Simulation summary

compound	case	method	remark	result
non-crystalline SiCN hydrogenated to 39 at.% H (cell formula Si36N22C28H54)	reaction Si-CH3 + HBr → Si-Br + CH4 of one molecule with one Si-CH3 bond, at one 1.87 Å bond picked for a low product, with the attacked Si bonded to 2 N and 2 C, and the leaving C to 3 H and 1 Si at angles of 110°, 111° and 113° to the bond	transition-state theory on r2SCAN+rVV10	not checked against measurements; the glass is a bond-switching model; no tunnelling or back reaction	log10 of the prefactor in s⁻¹ (including the zero-point term, 25 °C) 13.3; log10 of the rate constant in s⁻¹ (once the molecule is beside the bond, 400 °C) 9.1; log10 of the rate per bond in s⁻¹ (in equilibrium with the gas at 1 bar, 400 °C) -0.7; log10 of the prefactor in s⁻¹ (including the zero-point term, 400 °C) 12.9; log10 of the rate constant in s⁻¹ (once the molecule is beside the bond, 900 °C) 10.6; log10 of the rate per bond in s⁻¹ (in equilibrium with the gas at 1 bar, 900 °C) 2.0
amorphous SiOCN network in which 11% of the atoms are hydrogen (simulation cell Si40O40N18C10H14)	reaction Si-C + NH3 → Si-NH2 + H-C of one molecule with one Si-C bond, at one 1.98 Å bond picked for a low transition state and for a low product, with the attacked Si bonded to 2 O, 1 N and 1 C, and the leaving C to 2 H and 2 Si at angles of 97°, 109° and 140° to the bond	transition-state theory on r2SCAN+rVV10	not checked against measurements; the glass is a bond-switching model; other bonds change too; includes the molecule's move from another atom, where it may react more easily; rough, as the saddle's unstable mode wasn't resolved; no tunnelling or back reaction	log10 of the prefactor in s⁻¹ (including the zero-point term, 25 °C) 13.7; log10 of the rate constant in s⁻¹ (once the molecule is beside the bond, 400 °C) 8.8; log10 of the prefactor in s⁻¹ (including the zero-point term, 400 °C) 13.3; log10 of the rate constant in s⁻¹ (once the molecule is beside the bond, 900 °C) 10.6; log10 of the prefactor in s⁻¹ (including the zero-point term, 900 °C) 13.2
porous OSG low-k dielectric (SiCOH) with Si:CH3 = 3:2 (represented by Si27C18O45H54)	reaction Si-CH3 + HCl → Si-Cl + CH4 of one molecule with one Si-CH3 bond, at one 1.83 Å bond picked as typical, with the attacked Si bonded to 3 O and 1 C, and the leaving C to 3 H and 1 Si at angles of 110°, 110° and 112° to the bond	transition-state theory on r2SCAN+rVV10	not checked against measurements; the glass is a bond-switching model; no tunnelling or back reaction	log10 of the prefactor in s⁻¹ (including the zero-point term, 25 °C) 12.6; log10 of the rate constant in s⁻¹ (once the molecule is beside the bond, 400 °C) -2.8; log10 of the rate per bond in s⁻¹ (in equilibrium with the gas at 1 bar, 400 °C) -7.1; log10 of the prefactor in s⁻¹ (including the zero-point term, 400 °C) 12.3; log10 of the rate constant in s⁻¹ (once the molecule is beside the bond, 900 °C) 3.5; log10 of the rate per bond in s⁻¹ (in equilibrium with the gas at 1 bar, 900 °C) -1.6
amorphous phase of Si2N2O	reaction Si-N + NH3 → Si-NH2 + H-N of one molecule with one Si-N bond, at one 1.75 Å bond picked as typical, with the attacked Si bonded to 4 N, and the leaving N to 3 Si at angles of 90° and 151° to the bond	transition-state theory on r2SCAN+rVV10	not checked against measurements; a learned potential made the glass; other bonds change too; the highest of 2 saddles; includes the molecule's move from another atom, where it may react more easily; leaves out any barrier to the bond's final parting; no tunnelling or back reaction	log10 of the prefactor in s⁻¹ (including the zero-point term, 25 °C) 15.5; log10 of the rate constant in s⁻¹ (once the molecule is beside the bond, 400 °C) -4.3; log10 of the prefactor in s⁻¹ (including the zero-point term, 400 °C) 14.1; log10 of the rate constant in s⁻¹ (once the molecule is beside the bond, 900 °C) 3.2; log10 of the prefactor in s⁻¹ (including the zero-point term, 900 °C) 13.7